Simulation summary

With r²SCAN, we obtain for interstitial H at the Σ5 (210)[001] symmetric tilt grain boundary in L12 Al3Sc (most stable interstitial site, one solute atom per 1.12 nm²) (remark: not checked against measurements) a segregation energy, E_seg, with the solute at an interstitial site in bulk Al3Sc as reference (negative for attraction) of -0.47 eV.
Calculations on an F atom (bonded to C, and to Al of the surface) of intact adsorbed CHF3 on amorphous Al2O3 with 7.2 F atoms/nm² (adsorption density 0.90 nm⁻²) with r2SCAN ΔSCF on r2SCAN+rVV10 geometries (remark: not checked against measurements; one small patch, and a learned potential made the glass; the surface is metastable, as it has a lower form) yield a F 1s binding energy shift relative to F bonded to C in gas-phase CHF3 of 0.37 eV, an initial-state component of the F 1s binding energy shift with respect to F bound to C in gaseous CHF3 of 1.95 eV and a final-state component ΔE_final of the F 1s shift from F bonded to C in CHF3 gas of -1.58 eV.
Calculations on molecular O2 trapped interstitially in an amorphous In/Ga/Zn oxide, In:Ga:Zn = 1:3:2 (at the edge of a void, where it stays an S = 1 O2 molecule at net charge 0, neither O attached to a metal atom) with DD-PBE0 (remark: a learned potential made the glass; not checked against measurements, and a related check on crystals missed; one site in one model) yield a transition level (2-/0) below Ec of 0.96 eV, an acceptor level (-/0) below Ec of 0.97 eV and a double acceptor level (2-/-) below Ec of 0.95 eV.
With transition-state theory on ωB97M-V//r2SCAN+rVV10, we obtain for the reaction [C2H3O2]* + RuCp2 → C5H5* + [C2H3O2]Ru(C5H5) (RuCp2 = bis(cyclopentadienyl)ruthenium) at a full inhibitor layer of acetic acid (bound by AcOH + OH* → C2H3O2* + H2O; 3.4 per nm²), less one molecule per cell, on amorphous SiO2 with 4.1×10¹⁴ OH/cm² (1.45 nm² supercell, gas pressure 10 Pa) (remark: not checked against measurements; from a constrained structure, not a true saddle; one patch of a glass that a learned potential made; the slab has a lower form; with estimated vibrations) a log10 of the rate constant from the adsorbed state in s⁻¹ at 250 °C of -19.4.
With ωB97X-D3(BJ), we obtain for gaseous YCl2(NEtMe)⁻ (doublet, anion of: dichloro(ethylmethylamido)yttrium) a center–ligand internuclear distance R(Y–Cl) of 2.529 Å, a distance between Y and N of 2.161 Å, a θ(Cl–Y–Cl) of 113 degrees, a smallest angle subtended at yttrium by its chlorine and nitrogen neighbours of 109 degrees and a max. bond angle Cl-Y-N of 114 degrees.
With rev-vdW-DF2, we obtain for the reaction Si(CH3)2(N(C(CH3)(NCH(CH3)2))(CH(CH3)2))* → Si(CH3)(N(C(CH3)(NCH(CH3)2))(CH(CH3)2))* + CH3* on Cu(111) (remark: a lower path, on which other bonds change too, may exist; the barrier may be too low, as DFT didn't follow the whole path) a breaking Si-C bond distance at the TS of 2.79 Å, a modulus of the imaginary harmonic frequency of the transition structure on a rigid slab of 119 cm⁻¹, a net Bader charge of the adsorbate at the transition state of -0.05 e and a ZPE difference between transition state and initial state of -0.11 eV.
With r2SCAN on r2SCAN+rVV10 geometries, we obtain for a surface Ru atom (bonded to 9 Ru, and to Ru of the adsorbate; level with the adsorbate-free surface's top heavy atom; one of 3 alike) beside the adsorbed product of the step RuCp2 → Ru(C5H5)* + C5H5* on pristine ruthenium (0001) substrate (adsorption density 0.99 nm⁻²) (remark: the product may have lower forms) a Q_Bader of Ru (ground state) of -0.04 e and a Q_Bader of Ru (final state, incl. core-hole charge) of -0.35 e.
Calculations on Si-Si scission by HF(aq) (Si model cluster: Si(SiH3)(OH)F-SiH3) (with 3 extra explicit water molecules and 1 M etchant, via an associative route) with r2SCAN-D4/SMD//B3LYP-D4 (remark: this method missed its lab check; in ωB97M-V/SMD it lies below a neighboring minimum, so is no barrier from that side) yield a ΔG‡ for H transfer via TS3 measured from the separated reactants at 25 °C of 45.7 kJ mol⁻¹.
With ωB97X-D3(BJ), we obtain for gaseous InMe2Cl⁻ (doublet, anion of: chlorodimethylindium) a center–ligand internuclear distance R(In–C) of 2.212 Å, a distance between In and Cl of 2.511 Å, a θ(C–In–C) of 113 degrees and a C–In–Cl valence angle of 102 degrees.
Calculations on the Ni vacancy on Al-terminated D513 Ni2Al3(0001) (most stable termination, unreconstructed) with RPBE (remark: the same calculation in r2SCAN missed its lab check on pure metals' adatoms; this ideal face wouldn't be stable in equilibrium) yield a migration energy Em of 1.84 eV and an activation energy for diffusion (formation + migration), stoichiometric crystal at 300 °C of 2.29 eV.
Calculations on an N atom (bonded to 2 C and Hf) of intact adsorbed Hf(NMe2)4 on pristine molybdenum (110) substrate (adsorption density 0.89 nm⁻²) with RPBE ΔSCF on r2SCAN+rVV10 geometries (remark: not checked against measurements; the hole is probably overscreened in this small cell; a charge-transfer final state, so the main line may lie higher) yield a N 1s CLS (reference: N bonded to 2 C and Hf in gaseous Hf(NMe2)4, adsorbate-free surface WF added) of -0.16 eV.
Calculations on a freestanding 0.44 nm (111) film of Rh in Fm-3m (2-atomic-layer-thick film) with RPBE on rescaled r2SCAN geometries (remark: the relaxation wasn't fully converged) yield a maximum magnetic moment per atomic site of 0.00 μB.
With r²SCAN, we obtain for an O vacancy near the interface of SiO2-on-Si(001) (structure model 2) (1.4 Å into the Si from interface 1, total charge 0, reaction: Si-Si + H2O → Si-OH + H-Si) (remark: one path at one site in one model; may include a change elsewhere in the stack; not checked against measurements) an energy of the initial state with respect to the neutral site plus free H2O of -0.19 eV, an apparent activation energy relative to the separated neutral site and gas-phase H2O of 1.10 eV and a final-state energy relative to the isolated neutral site and gas-phase H2O of -0.26 eV.
With r²SCAN, we obtain for interstitially incorporated Cu in amorphous Ta2O5 (total cell charge +2, mean over cells of the lowest-energy site) (remark: a learned potential made the glass) a Bader effective charge of Cu, positive for electron loss of 1.23 e and a total magnetization of 1 μB.
Calculations on a Ta dopant on a Cd site (Ta_Cd) in wurtzite CdSe in P63mc (Δμi = 0 for all elements, relative to the elemental phases) with rev-vdW-DF2 with HSE06 band edges (remark: an unsure finite-size correction; not checked against measurements) yield a ΔHf (EF = E_VBM + Eg/2) of 1.27 eV and a ground-state defect charge for EF − EV = Eg/2 of 3 e.
Calculations on the reaction Co(acac)* → Co* + acac* on Si-terminated CoSi2(111) (acac: acetylacetonate) with RPBE//rev-vdW-DF2 (remark: the barrier may be too low, as DFT didn't follow the whole path) yield a transition-state energy relative to the adsorbed reactant of 0.36 eV.
With r2SCAN on HSE06 geometries, we obtain for a vacancy–Al defect pair (V_Zn–Al_Zn) in InGaZnO4 in P2/m (Ga and Zn ordered in rows, charge 0, spin 1/2, about C1 symmetry, nucleus: Ga with 4 O at 1.87 to 1.88 Å, 2.36 Å from the atom with the most spin) (remark: this charge is never the stable one) an e²qQ/h for ⁶⁹Ga of -10.1 MHz and a net unpaired spin inside the atomic Voronoi polyhedron of -0.007 electrons.
Calculations on a Pt–N defect pair (Pt_Si–N_Si) in Si (charge 0, spin 1/2, about C1 symmetry, nucleus: Si with 4 Si at 2.35 to 2.38 Å, 3.81 Å from the atom with the most spin) with r2SCAN on HSE06 geometries (remark: this charge is never the stable one; the isotropic part lacks core polarization) yield an isotropic ²⁹Si hyperfine parameter A_iso of -38.6 MHz and an axial component b of the ²⁹Si hyperfine tensor (A∥ = a + 2b) of -4.06 MHz.
With PBE0-D3(BJ)/SMD//B3LYP-D4, we obtain for Ge–Ge scission by HF in aqueous media (germanium modeled as the GeH2(GeH3)–GeH3 cluster) (3 extra explicit H2O, [etchant] = 1 M, direct route, no adduct) (remark: this method missed its lab check) a Gibbs free energy of the reactant complex relative to the separated reactants at 25 °C of 22.6 kJ mol⁻¹, a free energy of activation (ΔG‡) measured from the separate reactants for Ge-Ge bond rupture accompanied by Ge-F bond formation and 4 hydrogen transfers at 25 °C of 163.4 kJ mol⁻¹ and a Gibbs free energy of the product complex relative to the separated reactants at 25 °C of 51.6 kJ mol⁻¹.
Calculations on NiAl (CsCl prototype), Σ5 (310)[001] symmetric tilt GB, W on Ni site (solute on the Ni site 2.0 Å away from the interface plane, boundary area of 0.78 nm² per solute atom) with r²SCAN (remark: not checked against measurements) yield a segregation energy from substitutional solution in the NiAl bulk (negative when the solute is bound) of -0.56 eV.
Calculations on a Ru dopant on a Ta site (Ru_Ta) in ferroelectric LiTaO3 in R3c with DD-RSH-CAM (remark: less sure for a partly filled d or f shell) yield a triple donor level (2+/3+) above Ev of 1.20 eV, a triple donor level (2+/3+) below Ec of 5.42 eV, an acceptor ionization energy (-/0) of 3.39 eV, an acceptor level (-/0) below Ec of 3.23 eV, a double acceptor level (2-/-) above Ev of 4.12 eV and a double acceptor level (2-/-) below Ec of 2.50 eV.
With LAK, we obtain for YHg3 in P63/mmc (structure optimized with r2SCAN) an a-axis ρ₀λ figure of merit in the constant-mean-free-path approximation of 13.8 ×10⁻¹⁶ Ω m², a product of bulk resistivity and electron mean free path for current along c, with constant mean free path of 14.1 ×10⁻¹⁶ Ω m² and a resistivity scaling figure of merit ρλ (constant-λ approximation, from orientation-averaged σ) of 13.9 ×10⁻¹⁶ Ω m².
Calculations on L12 TiIr3 in Pm-3m with RPBE + Boltzmann transport with electron-phonon scattering (remark: the same calculation in r2SCAN missed its lab check on Hall coefficients for a constant mean free path) yield an ordinary Hall coefficient R0 in the weak-field limit at 295 K (negative for electron-like carriers) of 3.25 ×10⁻¹⁰ m³/C and a phonon-limited Hall mobility μH at 295 K of 24 cm²/(V s).
With HSE, we obtain for Hf on In's site in zinc-blende InAs in F-43m (charge +1) a direction-independent on-site spring constant k of hafnium of 12.7 eV/Å².
With r²SCAN, we obtain for the coincidence interface of Cu(111) with bcc Ta(110) (surface cell ratio 14:10, misorientation 10.2°, Ta strain ε1 = 3.1%, ε2 = -2.7%) (remark: not checked against measurements; an idealized interface) a work of cleaving inside the Cu, leaving its interfacial layer attached of 3.08 J/m^2.
Calculations on the gas-phase reaction HfCl4 + SiH3NHSiH3 → Hf(N(SiH3)2)Cl3 + HCl (second reactant: a molecular model of an imide bridge; surface modeled: silicon nitride) with ωB97X-D3(BJ) (remark: another of the model's groups binds in the highest saddle, which may lie too low) yield a molar activation entropy from infinitely separated reactants along the singlet reaction path at 1 bar and 298 K of -176.8 J/(mol K) and a ZPE contribution to ΔH‡ relative to the separated reactants on the singlet surface of -5.7 kJ mol⁻¹.
Calculations on an Al atom (bonded to 4 O at 1.75 to 1.85 Å; 3.6 Å from the defect's centre; 1.5 Å into the amorphous Al2O3 from the interface) at interstitial H (charge +1; 4.0 Å into the amorphous Al2O3 from the interface) in a stack of a-Al2O3-coated a-SiO2 with HSE (remark: one small model of the interface) yield a q_Al (IAO, ground state) of 1.37 e.
With rev-vdW-DF2, we obtain for the reaction Al(Cp)* → Al* + (Cp)* on Al-terminated RuAl(100) (remark: this method puts whole depositions too far uphill) a reaction energy for separately adsorbed reactants and products of -0.34 eV.
With HSE06-D3(BJ)//r2SCAN+rVV10, we obtain for the reaction Hf* + 4 F* + CH4(g) → Hf vacancy + HfF3(CH3)(g) + HF(g) at a top Hf atom (originally bonded to 5 F and 1 O) on amorphous HfO2 with 6.7 F/nm² (1.19 nm² surface cell) (remark: r2SCAN+rVV10 missed its lab check on which materials etch; one patch of a glass that a learned potential made; the surface is metastable, as it has a lower form) an energy change of the overall reaction per etched atom of 6.13 eV.
With r²SCAN, we obtain for GaN (P63mc) with Se on 2.08% of the N sites (9.2×10²⁰ cm⁻³) (periodic array of neutral dopants, at the undoped r2SCAN lattice, no spin-orbit coupling) (remark: the same calculation in HSE06 missed its lab check) a calculated carrier-induced bandgap shift at matched electron density (undoped host, uniform neutralising background) of -0.017 eV, an absorption-edge upshift ΔE (undoped host + jellium, same electron concentration n) of 1.316 eV, an optical effective mass of the undoped host with the same number of electrons added in a jellium background of 0.419 m_e and a bare plasma frequency ωp of the dopant-free host with equally many electrons in jellium of 1.73 eV.
Calculations on Er-doped antipolar orthorhombic Pbca HfO2 with 12.5% Er on the cation sites and 3.12% charge-compensating O vacancies on the O sites (0 GPa, Hf28Er4O62 quasirandom supercell, single configuration) with HSE06 on r2SCAN+rVV10 geometries (remark: not checked against measurements) yield an energy relative to the polar orthorhombic Pca2_1 phase of -1.6 meV per formula unit.
With r2SCAN+rVV10, we obtain for a substrate-free ZrO2 film 16 cation layers thick, cut parallel to the (112) plane of the tetragonal P42/nmc crystal (indices defined for lattice constants 3.6, 3.6, 5.2 Å, nothing adsorbed) (remark: not checked against measurements) an interlayer spacing between cation layers 7 and 8 (numbered from the surface, averaged over both faces) of 1.823 Å and an interlayer spacing between cation layers 8 and 9 (numbered from the surface, averaged over both faces) of 1.819 Å.